DFT results

According to r2SCAN, a C dangling bond (backed by three Si) with added SH near the interface of Al2O3 on 4H-SiC(0001) (1.1 Å into the 4H-SiC from interface 2, the C face, (000-1), of 4H-SiC against Al2O3) (remark: one site in one model; the site was built around H, so may be tight; a lower structure may be missing; the passivant doesn't stay bonded at the defect; the defect moves or rebonds away from this site; its depth differs with its charge; not checked against measurements) has a binding energy (positive if bound) relative to a free SH radical (charge -1 before and after) of -1.25 eV and a binding energy (positive if bound) relative to a free SH radical (Fermi level at the CBM of 4H-SiC) of -1.16 eV.
At the r2SCAN level, a Si dangling bond (backed by three O) with added SH near the interface of SiO2 on Si0.75Ge0.25(110) strained to Si (4.3 Å into the amorphous SiO2 from interface 2) (remark: one site in one model; the site was built around H, so may be tight; a lower structure may be missing; not checked against measurements) shows a binding energy (positive if bound) relative to a free SH radical (charge 0 before and after) of 3.76 eV, a binding energy (positive if bound) relative to a free SH radical (Fermi level at the VBM of Si0.75Ge0.25) of 3.47 eV, a binding energy (positive if bound) relative to a free SH radical (Fermi level at mid-gap of Si0.75Ge0.25) of 3.74 eV and a binding energy (positive if bound) relative to a free SH radical (Fermi level at the CBM of Si0.75Ge0.25) of 3.76 eV.